Task: estimate the r²SCAN+rVV10 result for C16H12O4Sn (P-421c).
Answer: mean Bader effective charge Q_B of Sn 1.76 e, mean Bader effective charge Q_B of H 0.10 e, mean Bader effective charge Q_B of C 0.10 e and mean Bader effective charge Q_B of O -1.15 e

Q: What does DFT (r2SCAN) give for Ca2Ti6O11N2 (Cm)?
A: The E_f is -3.04 eV atom⁻¹.

Task: estimate the DFT (r2SCAN) result for Ti5Mn4Ru (P4/mmm).
Answer: magnetic moment 0.35 μB/atom

Q: What does DFT (r2SCAN) give for Pd2CuP (Pnma)?
A: The orbital-resolved DOS at E_F for Pd 4d (eV⁻¹ per Pd atom) is 0.26, the orbital-resolved DOS at E_F for Cu 3d (eV⁻¹ per Cu atom) is 0.13 and the orbital-resolved DOS at E_F for P 3p (eV⁻¹ per P atom) is 0.44.

Task: estimate the r²SCAN+U result for Li2Ni2PtO6 (C2/m).
Answer: energy separation to the next valence band of the same spin 0.29 eV

Q: What does hybrid DFT (HSE06) give for RaY2NiO5 (Immm)?
A: The maximum absolute site-projected moment within Ni spheres is 1.63 μB.

Task: estimate the DFT (r2SCAN) result for CaLaPt5Ge2 (P4/mmm).
Answer: magnitude of C_Q(Ge) 20.0 MHz and Ge NQR frequency ν_NQR (highest line) 3.34 MHz

Q: What does DFT (r2SCAN) give for Hf2AsP (P6_3/mmc)?
A: The unscreened plasma energy of the conduction electrons is 3.14 eV, the minimum unscreened plasma energy over polarizations is 2.47 eV, the energy of the lowest-lying plasmon is 19.75 eV, the solar absorptance α_s (opaque) is 46 %, the daylight transmittance of a 10 nm film is 27 % and the spectral width of the indefinite-permittivity range is 0.00 eV.

Task: estimate the DFT (r2SCAN) result for ErPdGa2 (Cmcm) (remark: metallic, and in good metals electrons carry most of the heat).
Answer: B/G ratio 1.97, longitudinal sound velocity v_L 4.42 km/s, transverse sound velocity 2.43 km/s, average speed of sound 2.71 km/s, Θ_D 308 K and minimum lattice thermal conductivity κ_min 0.75 W m⁻¹ K⁻¹

Task: estimate the r²SCAN+rVV10 result for C19H12ClN3O (P-1).
Answer: minimum C–H interatomic distance 1.08 angstrom, minimum C–O interatomic distance 1.22 angstrom, minimum C–N interatomic distance 1.32 angstrom, shortest C–C distance 1.37 angstrom and minimum C–Cl interatomic distance 1.74 angstrom

Q: What does DFT (r2SCAN) give for La2Ga3Si (Fmmm)?
A: The real part of the dielectric function at 633 nm is -4.1 and the imaginary permittivity ε″ at 633 nm is 19.

Task: estimate the r²SCAN+rVV10 result for C8H8Cl2CoN2S2 (C2/c).
Answer: calculated smallest valence-to-conduction band separation at the same k-point 1.48 eV

Task: estimate the DFT (r2SCAN) result for VW2Ru9 (P4/mmm).
Answer: CIE L* 86, a* value -2, yellowness (b*) 1 and C* (CIELAB color) 2

Task: estimate the DFT (r2SCAN) result for Y2AgGa8 (P4/mmm).
Answer: resistivity–mean free path product along the worst axis 20.3 ×10⁻¹⁶ Ω m²

Task: estimate the DFT (r2SCAN) result for SrNi6As2 (P4/mmm).
Answer: minimum Ni–As interatomic distance 2.32 angstrom, shortest Ni–Ni distance 2.42 angstrom and minimum Sr–As interatomic distance 3.29 angstrom

Q: What does r²SCAN+rVV10 give for C10H22Cl2CuN2 (C2)?
A: The electron effective mass along b is 16 m_e and the electron m* at 8° relative to the a–b plane normal is 41 m_e.